Relaxed structures from a DFT study of the reaction N-H* + Al(NMe2)3 → N-Al(NMe2)2* + HNMe2 (first ligand exchange) on β-Si3N4(0001) with 6.0 NH2 and 6.0 NH per nm²

They can include metastable forms, forms that only their symmetry keeps from distorting, and reference structures, such as a clean host or a free molecule. Many lattices were held, and may come from another functional. Learned potentials proposed many of the starting structures, and made any amorphous part.

A slab (1 Al, 4 C, 56 H, 71 N and 45 Si atoms), relaxed in r2SCAN+rVV10 with the first 60 atoms held:
177
Lattice="13.1581 0 0 -6.5791 11.3953 0 0 0 25" pbc="T T F"
H 10.907 0.976 6
H 6.859 1.361 6
H 1.971 1.461 6
H 4.328 4.775 6
H 0.28 5.159 6
H 8.55 5.26 6
H -2.251 8.573 6
H 6.859 8.958 6
H 1.971 9.058 6
H 4.546 1.866 6.36
H -0.657 2.727 6.36
H 9.269 3.005 6.359
H -2.033 5.664 6.36
H 5.922 6.525 6.36
H 2.689 6.803 6.359
H 4.546 9.463 6.36
H -0.657 10.323 6.36
H -3.89 10.602 6.359
N 8.772 0 7.197
Si 10.487 0.212 7.197
Si 7.731 1.379 7.197
Si 1.52 2.207 7.197
N -0.203 2.392 7.197
N 4.609 2.426 7.197
N 8.752 2.779 7.197
N 2.193 3.798 7.197
Si 3.908 4.011 7.197
Si 1.152 5.177 7.197
Si 8.099 6.006 7.197
N -1.97 6.225 7.197
N 6.376 6.191 7.197
N 2.173 6.577 7.197
N -4.386 7.597 7.197
Si -2.672 7.809 7.197
Si 7.731 8.975 7.197
Si 1.52 9.804 7.197
N -0.203 9.989 7.197
N 4.609 10.023 7.197
N -4.406 10.375 7.197
N 4.386 0 8.649
N 10.985 1.02 8.649
N 1.97 1.372 8.649
N 6.783 1.406 8.649
Si 5.059 1.591 8.649
Si -1.152 2.42 8.649
Si 9.251 3.586 8.649
N -2.193 3.799 8.649
N 4.406 4.818 8.649
N 0.203 5.205 8.649
N 8.549 5.171 8.649
Si -1.52 5.389 8.649
Si 5.427 6.218 8.649
Si 2.672 7.384 8.649
N 4.386 7.597 8.649
N -2.173 8.617 8.649
N 1.97 8.969 8.649
N 6.782 9.003 8.649
Si 5.059 9.188 8.649
Si -1.152 10.017 8.649
Si -3.908 11.183 8.649
N 8.775 0.002 10.128
Si 10.496 0.201 10.107
Si 7.738 1.389 10.105
Si 1.505 2.207 10.102
N -0.219 2.392 10.094
N 4.619 2.411 10.097
N 8.759 2.793 10.094
N 2.194 3.797 10.133
Si 3.916 3.996 10.102
Si 1.161 5.189 10.1
Si 8.084 6.007 10.1
N -1.962 6.213 10.093
N 6.36 6.188 10.093
N 2.182 6.589 10.093
N -4.388 7.598 10.13
Si -2.668 7.797 10.099
Si 7.737 8.989 10.102
Si 1.508 9.807 10.1
N -0.218 9.991 10.092
N 4.619 10.011 10.092
N -4.399 10.39 10.095
N 1.948 8.972 11.55
Si -1.166 10.003 11.547
N 4.387 0 11.65
N 11 0.996 11.566
N 1.945 1.374 11.56
N 6.8 1.421 11.564
Si 5.082 1.586 11.56
Si -1.166 2.408 11.554
Si 9.248 3.605 11.55
N -2.192 3.801 11.643
N 4.416 4.796 11.557
N 0.218 5.221 11.556
N 8.533 5.179 11.555
Si -1.502 5.387 11.553
Si 5.415 6.206 11.553
Si 2.666 7.403 11.553
N 4.385 7.594 11.638
N -2.174 8.599 11.553
N 6.795 9.019 11.557
Si 5.073 9.18 11.551
Si -3.912 11.199 11.556
N 4.554 2.443 12.943
N -0.161 2.452 12.943
N 8.756 2.728 12.926
N -2.02 6.248 12.936
N 6.421 6.226 12.934
N 2.178 6.531 12.937
N -0.159 9.995 12.927
N 4.548 10.031 12.93
N -4.398 10.317 12.937
Si 10.475 0.214 13.035
Si 7.738 1.362 13.033
Si 1.536 2.215 13.019
Si 3.901 4.024 13.02
Si 1.153 5.171 13.015
Si 8.113 6.008 13.018
Si -2.683 7.821 13.016
Si 7.723 8.96 13.02
Si 1.538 9.798 13.02
N 2.195 3.802 13.184
N -4.386 7.598 13.188
N 2.191 11.387 13.164
H 4.098 1.814 13.607
H 9.471 2.746 13.649
H -0.457 3.205 13.571
H -2.443 5.615 13.616
H 2.926 6.501 13.63
H 6.08 6.902 13.619
H 4.119 9.392 13.601
H -3.64 10.275 13.619
H -0.564 10.579 13.651
H 11.899 1.47 14.278
N 2.089 1.37 14.423
N 4.351 4.924 14.424
N 0.143 5.099 14.419
N 8.659 5.17 14.43
N -2.225 8.71 14.432
N 6.714 8.911 14.424
N 2.087 9.009 14.436
H 1.768 0.415 14.524
N 10.995 1.025 14.458
N 6.862 1.432 14.509
H 6.017 1.986 14.546
H 5.335 5.129 14.536
H -0.535 5.84 14.536
H 6.033 9.657 14.505
H 8.296 4.236 14.579
H -1.232 8.825 14.589
H 1.801 8.071 14.668
H 6.816 0.619 15.104
H 2.27 9.616 15.233
H 1.964 1.886 15.285
H 3.956 4.563 15.283
H 0.641 4.914 15.28
H 8.578 5.725 15.273
H -2.68 8.378 15.274
H 7.21 8.763 15.294
H -0.508 2.791 15.98
Al 10.61 0.751 16.169
H 4.466 9.435 16.846
N 2.924 10.878 16.816
H 7.825 0.721 17.092
C -0.594 2.645 17.06
H 2.859 8.794 17.193
H 0.892 10.379 17.155
C 3.518 9.663 17.349
N 11.541 1.674 17.374
H 0.393 2.331 17.443
C 1.637 11.15 17.423
H -0.812 3.628 17.509
H 3.717 9.724 18.433
H 1.688 11.17 18.525
C 11.384 1.497 18.802
H 10.605 0.76 19.015
H 12.318 1.148 19.273
H 11.105 2.439 19.301
